DFT results

PtPd3 (space group P-6m2) / TASK / density of states within about 0.2 eV of the Fermi level: 1.885 states/eV per atom / mean Fermi velocity: 2.735 10⁵ m/s
YGa4Al (space group Pmma), Cd substituting for Al, 1 in 4 / r2SCAN+SOC / density of states within about 0.4 eV of the Fermi level: 0.347 states/eV per atom